Computed values

Crystal & Symmetry & System & Theory & Result & expt. \\
\hline
AlB$_{2}$BiO$_{6}$ & No. 5 & - & r2SCAN, of the electrons alone, at long wavelengths & refr. index 1.725; double refraction 0.147 & - \\
zinc antimony nitride (Zn$_{2}$SbN$_{3}$) & Imm2 & temperature: 300 & PET-MAD, anharmonic (SCPH), static frequency at 300 K, on a structure that the potential relaxed and DFT didn't & static frequency of the lowest Γ-point optical phonon at 300 K from SCPH with a machine-learned potential 131 cm^-1 & - \\
rock-salt SrS & Fm-3m & - & PBEsol & PBEsol (∂P/∂T)_V at 300 K 2.11 MPa/K & - \\
Ni2PdBe2 & I4/mmm & - & r2SCAN & formation energy -0.37 eV/atom & - \\
MgIrH$_{4}$ (magnesium iridium hydride) & P4/mmm & - & r2SCAN & theoretical bandgap energy 0.00 eV & - \\
alpha-lithium aluminate & R$\bar{3}$m & - & r2SCAN & formation energy -2.97 eV/atom & LiAlO2 (phase not stated): formation enthalpy -284.5 kcal/mol \\
platinum diselenide (PtSe$_{2}$) & R$\bar{3}$m & - & r2SCAN+D4 & mass density 7.73 g/cm^3; signed distance to the hull of all other phases (positive above) 35 meV atom⁻¹ & PtSe2 (P-3m1): density 9.53 g/cm³ \\
Ca2H3 & P-3m1 & - & r2SCAN+rVV10 & theoretical bandgap energy 0.00 eV & - \\
sodium bis(oxalato)borate (NaBC$_{4}$O$_{8}$) & Cmcm & - & r2SCAN & theoretical bandgap energy 4.04 eV & - \\
Be$_{2}$VN$_{3}$ (beryllium vanadium nitride) & Cmc2$_{1}$ & - & r2SCAN & theoretical bandgap energy 2.03 eV & - \\
LuNi$_{2}$Si$_{2}$ (lutetium nickel silicide) & I4/mmm & - & r2SCAN & mass density 8.12 g/cm^3; signed distance to the hull of all other phases (positive above) -56 meV atom⁻¹; crystal binding energy relative to isolated atoms 5.44 eV/atom; electronic DOS g(E$_{F}$) 0.59 per eV per atom & - \\
SrSb3 & Pm-3m & - & PBEsol & formation energy -0.46 eV/atom & - \\